GFN1-xTB (tight binding) gives a neutral missing Nb atom in NbS$_4$W [P$\bar{6}$m2] (24 atoms per supercell) an electronic density of states near the Fermi level (within about 0.4 eV) of 0.489 states/eV per atom.

PBEsol+U gives the (100) surface of FeSbAs [Pmn21] (4.6 Å film) (remark: doubtful: it includes the strain energy of another functional's geometry) a γ$_{surf}$ of 1.28 J/m².

PBEsol predicts that a neutral Fe-on-Co antisite in CoFe [P2$_1$/m] (32 atoms per supercell) has an electronic density of states near the Fermi level (within about 0.4 eV) of 0.930 states/eV per atom, a spin polarisation near the Fermi level of -50.29 %, a total magnetization of the cell of 69.25 μ_B and a largest atomic spin magnetic moment of 2.556 μ_B.

r2SCAN gives a (10$\bar{1}$0)-oriented surface of InN (9.2 Å thin film) an ionization potential of 5.26 eV.

MACE-MPA-0 (machine-learned potential) gives an O-for-N substitution (next to 3 Al and 1 In) in Al$_3$InN$_6$Sc$_2$ [P31m] (substitution level 1/18) a substitution energy E$_{sub}$ of -2.00 eV.

PBEsol gives 2H-GeSi a V/N of 21.4 A^3/atom.

PBE predicts that a (0001)-oriented surface of Mo$_3$Te$_3$Tl [P6$_3$/m] (11.5 Å thin film) has a γ$_{surf}$ of 0.70 J/m².

PBEsol predicts that a (010)-oriented surface of CrO$_4$Pb [Cmmm] (10.1 Å thin film) has a magnetic moment per atom of 0.31 μ_B/atom.

PBE+D3(BJ) predicts that AlCInO [P3m1] has an electronic density of states near the Fermi level (within about 0.2 eV) of 0.135 states/eV per atom.

MS2 gives a free-standing 2D crystal of CdCl2-type Cl$_2$Co [R$\bar{3}$m] (3 monolayers) a largest atomic spin magnetic moment of 2.545 μ_B.

PBEsol predicts that O$_8$ScTaZr$_2$ [I$\bar{4}$] (remark: doubtful: it includes the strain energy of another functional's geometry) has a ΔE$_f$ of -3.38 eV atom⁻¹.

PBE0@PBE gives MgSe$_2$Zn [P6$_3$mc] a calculated direct band gap of 3.239 eV.